{"formula": "PbLaScO4", "sg": "I4mm", "case": "+3% uniaxial strain along [001], other dimensions held", "xc": "r2SCAN", "calculated band gap [eV]": 2.31}
{"formula": "Cd3Cu3S5Se", "sg": "Cm", "xc": "PBEsol", "calculated band gap [eV]": 0.00}